DFT results

Compound  Symmetry  Case  Functional  Remark  Result
m-HfO$_{2}$  -  complex formed by a C atom occupying an O lattice site and a C atom occupying an O lattice site (C$_{\mathrm{O}}$–C$_{\mathrm{O}}$), charge +1, spin 1/2, on the O site with 3 Hf at a mean 2.08 Å and the O site with 3 Hf at a mean 2.08 Å, about C1 symmetry, nucleus: Hf with 6 O at 2.04 to 2.25 Å and 1 C at 2.33 Å, 3.25 Å from the atom with the most spin  PBEsol on HSE06 geometries  -  atomic spin population (Voronoi partitioning) 0.054 electrons
Si  -  complex formed by a substitutional Al dopant and a substitutional N dopant (Al$_{\mathrm{Si}}$–N$_{\mathrm{Si}}$), charge -1, spin 1/2, about Cs symmetry, nucleus: Si with 4 Si at 2.35 to 2.36 Å, 3.75 Å from the atom with the most spin, mean of 2 alike  HSE06  -  atomic spin population (Voronoi partitioning) 0.036 electrons; s-orbital spin population in the atom's PAW sphere 0.004 electrons; integrated p spin density inside the atomic PAW sphere 0.010 electrons; d contribution to the site's PAW-sphere spin magnetisation 0.002 electrons
beta-Si$_{3}$N$_{4}$  -  Fe atom occupying a Si lattice site (Fe$_{\mathrm{Si}}$), charge -2, spin 2, about Cs symmetry, nucleus: Si with 4 N at 1.65 to 1.76 Å, 3.02 Å from the atom with the most spin, mean of 2 alike  PBEsol on HSE06 geometries  -  atomic spin population (Voronoi partitioning) 0.008 electrons
monoclinic ZrO2  P21/c  interstitial H next to interstitial H, charge -1, spin 1/2, about C1 symmetry, nucleus: Zr with 7 O at 2.05 to 2.28 Å, 5.72 Å from the atom with the most spin  r2SCAN on HSE06 geometries  this charge is never the stable one  atomic spin population (Voronoi partitioning) 0.007 electrons
zinc-blende Si$_{0.5}$Ge$_{0.5}$  -  complex formed by a P atom occupying a Ge lattice site and a Si vacancy (P$_{\mathrm{Ge}}$–V$_{\mathrm{Si}}$), an ordered alloy, charge -2, spin 1/2, about Cs symmetry, nucleus: Si with 4 Ge at 2.40 to 2.44 Å, 4.44 Å from the atom with the most spin, mean of 2 alike  HSE06  -  atomic spin population (Voronoi partitioning) 0.011 electrons; s-orbital spin population in the atom's PAW sphere 0.001 electrons; integrated p spin density inside the atomic PAW sphere 0.005 electrons
low quartz (SiO$_{2}$)  -  complex formed by an Al atom occupying a Si lattice site and H in an interstitial position (Al$_{\mathrm{Si}}$–H$_{\mathrm{i}}$), charge +1, spin 1/2, about C1 symmetry, nucleus: Si with 4 O at 1.59 to 1.67 Å, 1.67 Å from the atom with the most spin  DD-PBE0 on HSE06 geometries  HSE06, which gave the structure, may spread the hole too far  atomic spin population (Voronoi partitioning) -0.012 electrons
4H-SiC  P63mc  As on Si's site next to a vacancy of C, 4H polytype, charge +2, spin 1/2, on the hexagonal site of C and the hexagonal site of Si, about C3v symmetry, nucleus: C with 3 Si at 1.89 to 1.90 Å and 1 As at 1.95 Å, 1.95 Å from the atom with the most spin, mean of 3 alike  r2SCAN on HSE06 geometries  -  atomic spin population (Voronoi partitioning) 0.049 electrons